First-principles data

1. IrPt2 intermetallic, (10-10) surface slab, ~12 Å slab cut parallel to {211} of the cubic parent structure, with Ni occupying the outermost Pt sites: DFT (LDA) electron work function 5.03 eV
2. hafnium ruthenium platinum silicide (HfRuPtSi2) (I-4m2), neutral Pt antisite on the Ru site, 45-site supercell: TASK density of states within about 0.4 eV of the Fermi energy 0.320 states/eV per atom
3. Eu2SO6 (C2/c), neutral H interstitial defect, 36-site supercell: DFT (PBEsol) largest displacement magnitude among host-lattice atoms 0.221 Å
4. Sr6AsP2At3 (C2/m): BEEF-vdW θD from the mean sound velocity 184.6 K
5. Y4Ru3Ni intermetallic (I4/mmm), (1 0 0) surface, film thickness 11.9 Å: DFT (r2SCAN) theoretical bandgap 0.00 eV
6. lead manganese bromide (PbMnBr4) (P2/m): SevenNet-0+D3(BJ) (machine-learned potential) frequency of the lowest Γ-point optical mode (negative values denote imaginary frequencies) 40.74 cm^-1
7. CoPt2Ni intermetallic (R-3m), (11-20) surface, film thickness 5.3 Å: vdW-DF-cx density of states within about 0.2 eV of the Fermi energy 1.477 states/eV per atom, spin polarisation near the Fermi level -69.44 %, largest local spin magnetic moment μ_spin 2.072 μB
8. MgZrPtAg (F-43m): hybrid DFT (HSE06) theoretical bandgap 0.00 eV
9. W4MoS6Te4, Cl-on-S substitution (site 2 of 6) in a sheet, 1 out of 18: DFT (PBEsol) (remark: doubtful) substitutional energy 1.30 eV
10. CsRbHCl (11-20) surface (R3m), film thickness 9.1 Å: hybrid DFT (HSE06) electron affinity χ 0.73 eV
11. palladium silver oxide (Pd4AgO8) (C2/m), (1 1 0) surface, film thickness 10.4 Å: hybrid DFT (HSE06) density of states within about 0.2 eV of the Fermi energy 0.425 states/eV per atom
12. NpP (Pm-3m): AM05 net spin moment 1.86 μ_B/atom
13. CsCuAs (C2/m): DFT (LDA) theoretical bandgap 0.00 eV
14. CoPt2Pd (R-3m), (11-20) surface, 6.8 Å film: DFT (PBEsol) mean nearest-neighbour (NN) spacing 2.541 Å, vertical distance between the film's topmost and bottommost nuclei 5.413 Å, separation of the closest pair of atoms 2.377 Å
15. CoPdGe2Si2 (R3m), (11-20) surface, 5.9 Å film: hybrid DFT (HSE06) theoretical bandgap 0.00 eV
16. B11 TiAu (1 0 0) surface, film thickness 8.3 Å: DFT (PBEsol) E_surf 2.11 J/m^2